Task: estimate the r²SCAN+U+rVV10 result for manganese(IV) sulfate in C2/m, No. 12 (at 300 K).
Answer: phonon thermal conductivity 5.5 W/mK, isotope-pure lattice thermal conductivity (LTC) 5.5 W/mK, lattice thermal conductivity κL for 100 nm grains 4.5 W/mK, phonon thermal diffusivity Dph 2.6 mm²/s and heat-capacity-weighted anharmonic phonon linewidth as a percentage of frequency 1.5

Task: estimate the r²SCAN result for hafnium carbodiimide in Pbcn, No. 60 (at 300 K).
Answer: a-axis lattice thermal conductivity 3.7 W/mK, b-direction phonon thermal conductivity kph 1.9 W/mK and lattice thermal conductivity along [001] 2.3 W/mK

Task: estimate the r²SCAN+U result for Y2Co(SO4)2(TeO3)2 in P-1 (at 300 K).
Answer: phonon thermal conductivity 1.9 W/mK, isotope-pure lattice thermal conductivity (LTC) 1.9 W/mK, lattice thermal conductivity κL for 100 nm grains 1.6 W/mK, phonon thermal diffusivity Dph 0.92 mm²/s and heat-capacity-weighted anharmonic phonon linewidth as a percentage of frequency 2.6

Q: What does r²SCAN give for quartz-type gallium phosphate (at 300 K)?
A: The phonon thermal conductivity is 5.0 W/mK, the isotope-pure lattice thermal conductivity (LTC) is 5.0 W/mK, the lattice thermal conductivity κL for 100 nm grains is 3.3 W/mK, the phonon thermal diffusivity Dph is 2.4 mm²/s and the heat-capacity-weighted anharmonic phonon linewidth as a percentage of frequency is 1.8.